First-principles data

| Compound | Symmetry | Functional | Mean interband ε2 from 800 to 2500 nm |
|---|---|---|---|
| AuAg2SbTe4 | P2/m | r²SCAN+rVV10 | 37 |